Relaxed structures from a DFT study of interstitial Mo at the perfect 60° dislocation in Si (Fd-3m)

They can include metastable forms and reference structures, such as a clean host or a free molecule. Learned potentials proposed many of the starting structures, and made any amorphous part.

The defect in the dipole's cell (MoSi576), relaxed in r2SCAN:
577
Lattice="18.2425 -18.9558 -1.0481 21.6862 18.9558 0.6063 0 0 15.3992" pbc="T T T"
Si 23.827 -0.403 -0.185
Si 25.966 0.442 -0.198
Si 17.628 -2.762 -0.062
Si 19.809 -16.196 0.001
Si 22.099 -15.401 0.017
Si 20.049 -6.722 0.049
Si 22.261 -5.926 0.048
Si 15.478 -3.597 0.006
Si 22.108 -3.56 -0.035
Si 24.316 -2.74 -0.016
Si 15.479 -15.43 0.063
Si 15.636 -13.079 0.132
Si 22.272 -13.033 0.069
Si 24.547 -12.271 0.11
Si 17.842 -12.248 0.086
Si 17.89 -9.889 0.105
Si 24.593 -9.876 0.107
Si 20.101 -9.085 0.08
Si 13.5 -6.833 0.144
Si 26.842 -6.65 0.121
Si 15.641 -5.95 0.086
Si 29.093 -3.306 0.138
Si 11.299 -3.179 0.142
Si 13.54 -9.151 0.173
Si 26.85 -9.076 0.166
Si 29.095 -5.76 0.184
Si 11.342 -9.886 0.339
Si 31.533 -2.635 0.35
Si 10.893 -0.931 0.33
Si 9.127 -6.143 0.483
Si 38.805 -0.423 0.517
Si 32.22 -0.324 0.455
Si 6.911 -6.778 0.608
Si 9.144 -3.857 0.587
Si 34.489 0.405 0.552
Si 34.947 2.738 0.713
Si 4.988 -2.746 0.754
Si 30.794 3.843 0.921
Si 33.028 6.763 0.872
Si 5.436 -0.411 0.968
Si 7.71 0.309 1.038
Si 1.152 0.414 0.973
Si 30.812 6.129 1.008
Si 8.399 2.619 1.133
Si 29.047 0.913 1.158
Si 28.594 9.874 1.15
Si 28.635 3.161 1.339
Si 10.842 3.288 1.341
Si 10.841 5.742 1.295
Si 26.435 6.821 1.336
Si 13.086 9.058 1.313
Si 26.395 9.139 1.308
Si 24.299 13.071 1.346
Si 17.676 5.909 1.432
Si 24.294 5.936 1.396
Si 13.094 6.632 1.359
Si 19.888 6.705 1.43
Si 19.836 9.068 1.399
Si 15.341 9.863 1.371
Si 22.046 9.877 1.375
Si 22.093 12.237 1.393
Si 15.384 12.261 1.366
Si 17.663 13.01 1.412
Si 24.454 15.422 1.415
Si 15.622 2.723 1.494
Si 22.304 2.745 1.544
Si 17.83 3.544 1.514
Si 24.451 3.582 1.481
Si 17.827 15.376 1.462
Si 20.113 16.188 1.469
Si 13.977 -0.459 1.673
Si 20.539 -0.415 1.724
Si 16.116 0.386 1.661
Si 22.715 0.403 1.731
Si 27.183 -0.295 1.753
Si 18.752 -15.397 1.944
Si 18.757 -3.569 1.879
Si 25.544 -3.499 1.942
Si 14.376 -2.809 1.925
Si 20.941 -2.762 1.868
Si 16.516 -16.236 1.97
Si 18.927 -13.037 2
Si 21.167 -12.237 1.995
Si 21.219 -9.87 2.005
Si 16.795 -9.097 2.035
Si 23.457 -9.081 2.022
Si 16.738 -6.744 2.011
Si 23.42 -6.701 1.985
Si 18.922 -5.929 1.966
Si 25.654 -5.884 2.022
Si 12.364 -3.909 2.046
Si 27.785 -2.609 1.999
Si 14.576 -12.263 2.066
Si 14.612 -9.926 2.094
Si 27.973 -9.923 2.11
Si 30.227 -6.622 2.135
Si 12.435 -6.191 2.122
Si 32.516 -5.882 2.244
Si 10.239 -9.169 2.305
Si 32.633 -3.495 2.284
Si 34.981 -2.767 2.346
Si 31.167 0.71 2.288
Si 10.231 -6.867 2.366
Si 8.124 -2.95 2.546
Si 35.502 -0.438 2.452
Si 37.771 0.382 2.457
Si 5.862 -5.96 2.555
Si 5.937 -3.634 2.648
Si 33.954 3.612 2.663
Si 10.848 -0.899 2.775
Si 31.752 2.934 2.784
Si 34.057 5.941 2.771
Si 2.191 -0.396 2.899
Si 4.479 0.406 2.936
Si 8.571 -0.67 2.957
Si 4.945 2.744 2.992
Si 29.719 6.825 2.985
Si 29.699 9.129 3.041
Si 7.295 3.465 3.058
Si 7.419 5.856 3.091
Si 27.549 6.054 3.241
Si 9.708 6.597 3.196
Si 11.962 9.9 3.22
Si 25.304 9.941 3.224
Si 12.15 2.623 3.321
Si 14.286 5.875 3.305
Si 16.52 6.691 3.343
Si 23.188 6.727 3.318
Si 16.48 9.072 3.306
Si 23.135 9.082 3.293
Si 18.721 9.853 3.324
Si 18.772 12.22 3.334
Si 25.341 12.266 3.257
Si 21.01 13.029 3.329
Si 25.559 2.796 3.418
Si 14.397 3.492 3.383
Si 21.17 3.555 3.447
Si 27.643 3.73 3.364
Si 21.006 5.913 3.361
Si 21.184 15.391 3.387
Si 23.43 16.222 3.37
Si 12.692 0.304 3.501
Si 18.989 2.745 3.461
Si 17.223 -0.425 3.629
Si 19.386 0.399 3.621
Si 23.921 -0.392 3.679
Si 26.087 0.484 3.676
Si 22.11 -3.555 3.814
Si 17.636 -2.768 3.794
Si 24.325 -2.74 3.837
Si 19.813 -16.194 3.861
Si 15.462 -15.431 3.907
Si 22.099 -15.394 3.871
Si 22.271 -13.028 3.918
Si 17.84 -12.25 3.934
Si 20.101 -9.084 3.928
Si 20.05 -6.719 3.896
Si 15.641 -5.957 3.941
Si 22.263 -5.922 3.896
Si 15.489 -3.602 3.851
Si 11.221 -2.999 3.855
Si 15.631 -13.077 3.971
Si 24.545 -12.267 3.957
Si 17.889 -9.89 3.953
Si 24.592 -9.874 3.955
Si 26.848 -9.077 4.015
Si 13.513 -6.873 4.049
Si 26.838 -6.652 3.969
Si 29.089 -5.765 4.031
Si 29.079 -3.315 3.981
Si 13.545 -9.184 4.053
Si 11.341 -9.91 4.199
Si 31.502 -2.641 4.196
Si 32.055 -0.304 4.241
Si 9.136 -6.097 4.317
Si 34.392 0.414 4.322
Si 6.922 -6.757 4.446
Si 9.136 -3.798 4.409
Si 38.805 -0.429 4.37
Si 5.014 -2.746 4.62
Si 34.92 2.734 4.558
Si 33.022 6.735 4.739
Si 1.134 0.419 4.817
Si 30.815 3.781 4.798
Si 5.541 -0.422 4.856
Si 30.807 6.08 4.872
Si 7.883 0.289 4.974
Si 8.433 2.625 4.991
Si 28.6 9.89 4.987
Si 10.848 5.746 5.149
Si 26.42 6.868 5.125
Si 26.391 9.176 5.124
Si 10.857 3.296 5.198
Si 24.295 5.943 5.238
Si 13.098 6.634 5.209
Si 13.088 9.059 5.164
Si 19.837 9.064 5.249
Si 15.344 9.859 5.225
Si 22.047 9.876 5.226
Si 22.096 12.238 5.245
Si 15.39 12.252 5.225
Si 24.306 13.065 5.209
Si 15.611 2.723 5.342
Si 28.717 2.997 5.312
Si 24.444 3.588 5.326
Si 17.673 5.906 5.282
Si 19.887 6.7 5.283
Si 17.665 13.009 5.261
Si 17.831 15.374 5.311
Si 24.471 15.419 5.279
Si 20.113 16.185 5.324
Si 22.299 2.752 5.382
Si 17.826 3.538 5.365
Si 13.845 -0.503 5.496
Si 16.012 0.375 5.497
Si 22.714 0.409 5.548
Si 20.551 -0.415 5.556
Si 18.762 -3.572 5.732
Si 20.944 -2.762 5.718
Si 27.242 -0.327 5.663
Si 16.491 -16.225 5.827
Si 18.74 -15.395 5.797
Si 21.166 -12.238 5.846
Si 23.416 -6.705 5.835
Si 18.93 -5.93 5.817
Si 12.292 -3.738 5.808
Si 25.54 -3.51 5.796
Si 14.379 -2.811 5.763
Si 18.926 -13.037 5.851
Si 14.595 -12.282 5.924
Si 21.217 -9.87 5.855
Si 16.8 -9.096 5.886
Si 23.456 -9.085 5.872
Si 16.746 -6.741 5.861
Si 12.386 -6.062 5.936
Si 25.65 -5.892 5.875
Si 27.787 -2.644 5.859
Si 14.629 -9.954 5.955
Si 27.974 -9.919 5.96
Si 30.226 -6.618 5.984
Si 10.238 -9.143 6.142
Si 32.512 -5.872 6.092
Si 32.627 -3.478 6.135
Si 10.221 -6.841 6.204
Si 34.973 -2.771 6.187
Si 35.468 -0.435 6.217
Si 37.752 0.393 6.291
Si 31.386 0.634 6.288
Si 29.089 0.891 6.35
Si 5.881 -5.958 6.407
Si 8.186 -2.951 6.419
Si 5.981 -3.627 6.511
Si 34.002 3.593 6.549
Si 34.078 5.927 6.63
Si 2.179 -0.394 6.722
Si 4.445 0.418 6.742
Si 31.813 2.922 6.67
Si 4.954 2.749 6.832
Si 29.708 6.846 6.821
Si 8.77 -0.727 6.915
Si 7.3 3.48 6.898
Si 7.419 5.866 6.936
Si 29.701 9.147 6.88
Si 27.496 6.187 7.05
Si 9.708 6.603 7.045
Si 27.558 3.908 7.113
Si 23.141 9.084 7.144
Si 11.962 9.903 7.069
Si 25.325 9.913 7.086
Si 25.36 12.25 7.114
Si 12.151 2.591 7.18
Si 25.557 2.793 7.248
Si 14.392 3.481 7.237
Si 14.282 5.865 7.157
Si 21.016 5.912 7.213
Si 16.517 6.682 7.194
Si 23.199 6.73 7.168
Si 16.479 9.061 7.157
Si 18.719 9.847 7.171
Si 18.771 12.212 7.18
Si 21.007 13.022 7.178
Si 21.18 15.384 7.235
Si 23.417 16.225 7.212
Si 18.997 2.746 7.311
Si 21.182 3.552 7.3
Si 17.223 -0.419 7.445
Si 12.753 0.277 7.425
Si 23.827 -0.4 7.514
Si 19.399 0.399 7.453
Si 25.968 0.443 7.497
Si 17.628 -2.761 7.638
Si 19.828 -16.198 7.701
Si 22.111 -15.4 7.717
Si 20.051 -6.719 7.749
Si 22.262 -5.923 7.747
Si 15.478 -3.596 7.705
Si 22.108 -3.558 7.665
Si 24.316 -2.737 7.684
Si 15.486 -15.421 7.8
Si 15.646 -13.074 7.836
Si 22.276 -13.032 7.768
Si 24.549 -12.27 7.809
Si 17.85 -12.241 7.786
Si 17.893 -9.884 7.805
Si 24.594 -9.876 7.807
Si 20.104 -9.081 7.78
Si 13.499 -6.829 7.842
Si 26.84 -6.653 7.821
Si 15.641 -5.948 7.784
Si 29.091 -3.314 7.845
Si 11.299 -3.18 7.841
Si 13.539 -9.147 7.87
Si 26.849 -9.078 7.866
Si 29.092 -5.767 7.885
Si 11.339 -9.875 8.038
Si 10.893 -0.932 8.03
Si 31.53 -2.653 8.081
Si 9.127 -6.142 8.18
Si 32.245 -0.378 8.217
Si 38.818 -0.429 8.197
Si 34.56 0.332 8.196
Si 6.912 -6.782 8.303
Si 9.143 -3.857 8.285
Si 34.979 2.714 8.433
Si 4.989 -2.746 8.454
Si 30.786 3.836 8.621
Si 33.019 6.775 8.559
Si 5.435 -0.411 8.666
Si 7.71 0.309 8.736
Si 1.16 0.413 8.664
Si 30.809 6.124 8.709
Si 29.008 0.958 8.753
Si 8.4 2.618 8.831
Si 28.596 9.868 8.842
Si 28.614 3.195 9.021
Si 10.841 3.287 9.04
Si 10.841 5.74 8.994
Si 26.439 6.819 9.036
Si 13.086 9.055 9.013
Si 26.396 9.137 9.007
Si 24.3 13.069 9.047
Si 17.677 5.909 9.131
Si 24.297 5.936 9.093
Si 13.094 6.63 9.058
Si 19.889 6.705 9.13
Si 19.837 9.068 9.098
Si 15.342 9.854 9.071
Si 22.047 9.876 9.075
Si 15.387 12.247 9.068
Si 22.094 12.235 9.093
Si 17.664 13.003 9.102
Si 17.832 15.366 9.149
Si 24.455 15.42 9.116
Si 15.623 2.723 9.194
Si 22.313 2.747 9.241
Si 17.831 3.544 9.214
Si 24.463 3.583 9.173
Si 20.114 16.185 9.171
Si 13.976 -0.458 9.373
Si 20.544 -0.412 9.425
Si 27.198 -0.288 9.445
Si 16.115 0.387 9.361
Si 22.722 0.405 9.433
Si 18.78 -15.387 9.642
Si 18.758 -3.565 9.579
Si 25.546 -3.494 9.642
Si 14.377 -2.808 9.625
Si 20.943 -2.759 9.568
Si 16.56 -16.234 9.667
Si 18.94 -13.029 9.698
Si 21.176 -12.231 9.694
Si 21.223 -9.864 9.704
Si 16.798 -9.09 9.734
Si 23.461 -9.077 9.721
Si 16.739 -6.738 9.71
Si 23.422 -6.697 9.684
Si 18.924 -5.925 9.666
Si 25.656 -5.881 9.722
Si 12.364 -3.907 9.745
Si 27.786 -2.606 9.7
Si 14.587 -12.245 9.76
Si 14.611 -9.91 9.793
Si 27.972 -9.927 9.81
Si 30.223 -6.632 9.835
Si 12.435 -6.189 9.821
Si 32.513 -5.902 9.944
Si 10.235 -9.163 10.004
Si 32.637 -3.526 9.987
Si 34.977 -2.802 10.026
Si 31.016 0.748 10.021
Si 10.229 -6.863 10.066
Si 35.602 -0.512 10.132
Si 37.816 0.389 10.137
Si 8.124 -2.952 10.246
Si 5.863 -5.962 10.252
Si 5.937 -3.636 10.347
Mo 33.531 1.19 10.255
Si 33.877 3.676 10.346
Si 10.847 -0.899 10.475
Si 34.058 5.984 10.462
Si 2.191 -0.397 10.596
Si 4.478 0.406 10.635
Si 31.644 2.998 10.576
Si 8.569 -0.67 10.657
Si 4.952 2.743 10.692
Si 29.715 6.829 10.683
Si 29.696 9.132 10.738
Si 7.298 3.463 10.758
Si 7.419 5.854 10.791
Si 27.549 6.049 10.945
Si 9.707 6.594 10.896
Si 11.959 9.894 10.919
Si 25.307 9.936 10.926
Si 12.149 2.622 11.021
Si 14.286 5.873 11.004
Si 16.521 6.688 11.043
Si 23.191 6.726 11.018
Si 16.481 9.067 11.007
Si 23.136 9.081 10.993
Si 18.72 9.853 11.023
Si 18.77 12.221 11.03
Si 25.342 12.262 10.958
Si 21.01 13.027 11.028
Si 25.562 2.799 11.118
Si 14.396 3.491 11.083
Si 21.177 3.556 11.146
Si 27.649 3.724 11.075
Si 21.008 5.914 11.061
Si 21.186 15.388 11.086
Si 23.43 16.221 11.069
Si 12.691 0.304 11.201
Si 18.994 2.746 11.16
Si 17.224 -0.424 11.329
Si 19.388 0.4 11.321
Si 23.938 -0.388 11.379
Si 26.107 0.492 11.378
Si 22.112 -3.551 11.514
Si 17.637 -2.766 11.494
Si 24.328 -2.737 11.537
Si 19.826 -16.193 11.56
Si 15.464 -15.4 11.556
Si 22.107 -15.392 11.571
Si 22.274 -13.027 11.618
Si 17.851 -12.238 11.629
Si 20.105 -9.078 11.627
Si 20.053 -6.715 11.595
Si 15.642 -5.954 11.641
Si 22.266 -5.918 11.595
Si 15.49 -3.6 11.551
Si 11.221 -2.999 11.555
Si 15.642 -13.057 11.663
Si 24.546 -12.267 11.657
Si 17.893 -9.881 11.651
Si 24.592 -9.875 11.655
Si 26.847 -9.079 11.714
Si 13.513 -6.868 11.749
Si 26.837 -6.655 11.669
Si 29.084 -5.771 11.729
Si 29.08 -3.323 11.673
Si 13.545 -9.177 11.754
Si 11.339 -9.898 11.898
Si 31.487 -2.623 11.855
Si 31.982 -0.283 11.852
Si 9.136 -6.097 12.018
Si 6.921 -6.755 12.145
Si 9.135 -3.798 12.11
Si 38.815 -0.433 12.06
Si 34.638 0.358 12.119
Si 34.939 2.737 12.228
Si 5.014 -2.748 12.32
Si 33.015 6.749 12.44
Si 1.139 0.422 12.518
Si 5.536 -0.423 12.557
Si 30.77 3.831 12.567
Si 30.795 6.12 12.586
Si 7.88 0.287 12.675
Si 8.432 2.624 12.693
Si 28.599 9.892 12.687
Si 10.847 5.745 12.849
Si 26.424 6.859 12.833
Si 26.393 9.17 12.828
Si 10.856 3.295 12.899
Si 24.296 5.942 12.939
Si 13.097 6.632 12.91
Si 13.087 9.055 12.865
Si 15.343 9.852 12.926
Si 22.048 9.876 12.926
Si 15.388 12.243 12.924
Si 22.095 12.237 12.944
Si 24.306 13.065 12.908
Si 15.612 2.723 13.041
Si 28.697 2.98 13.044
Si 24.448 3.587 13.03
Si 17.674 5.906 12.983
Si 19.887 6.703 12.983
Si 19.836 9.068 12.95
Si 17.662 13.003 12.96
Si 17.829 15.369 12.999
Si 24.47 15.419 12.979
Si 20.109 16.184 13.018
Si 22.302 2.752 13.084
Si 17.827 3.538 13.064
Si 13.845 -0.503 13.196
Si 16.011 0.375 13.196
Si 22.72 0.409 13.246
Si 20.556 -0.414 13.255
Si 18.762 -3.571 13.432
Si 20.945 -2.761 13.418
Si 27.261 -0.317 13.376
Si 16.478 -16.218 13.49
Si 18.733 -15.395 13.482
Si 18.924 -13.036 13.548
Si 21.165 -12.238 13.545
Si 23.417 -6.704 13.535
Si 18.931 -5.929 13.517
Si 12.292 -3.737 13.509
Si 25.544 -3.507 13.494
Si 14.379 -2.811 13.463
Si 14.595 -12.278 13.618
Si 21.217 -9.87 13.554
Si 16.801 -9.095 13.585
Si 23.456 -9.084 13.571
Si 16.747 -6.74 13.561
Si 12.387 -6.061 13.638
Si 25.652 -5.891 13.574
Si 27.792 -2.64 13.552
Si 14.629 -9.951 13.653
Si 27.973 -9.919 13.659
Si 30.224 -6.618 13.681
Si 10.239 -9.143 13.847
Si 32.508 -5.866 13.781
Si 32.614 -3.469 13.804
Si 10.221 -6.84 13.906
Si 34.969 -2.796 13.882
Si 31.392 0.653 13.915
Si 37.775 0.391 13.986
Si 5.881 -5.958 14.108
Si 8.186 -2.952 14.12
Si 35.516 -0.48 14.057
Si 29.109 0.88 14.113
Si 5.981 -3.628 14.211
Si 33.995 3.605 14.205
Si 34.076 5.935 14.321
Si 2.173 -0.393 14.427
Si 4.441 0.417 14.446
Si 31.814 2.927 14.373
Si 4.952 2.748 14.535
Si 29.7 6.867 14.535
Si 8.77 -0.728 14.615
Si 7.299 3.479 14.6
Si 7.419 5.866 14.637
Si 29.696 9.163 14.587
Si 9.708 6.603 14.745
Si 27.554 3.889 14.844
Si 27.499 6.173 14.76
Si 23.141 9.084 14.844
Si 11.961 9.903 14.769
Si 25.324 9.913 14.786
Si 25.36 12.25 14.813
Si 12.151 2.591 14.88
Si 14.392 3.481 14.936
Si 14.282 5.866 14.857
Si 21.015 5.912 14.912
Si 16.517 6.683 14.895
Si 23.199 6.73 14.869
Si 16.479 9.062 14.858
Si 18.717 9.851 14.874
Si 18.769 12.218 14.883
Si 21.006 13.024 14.878
Si 21.177 15.386 14.932
Si 23.415 16.226 14.911
Si 18.996 2.746 15.01
Si 25.547 2.791 14.963
Si 21.181 3.552 14.999
Si 17.222 -0.42 15.143
Si 12.754 0.278 15.124
Si 19.399 0.398 15.15
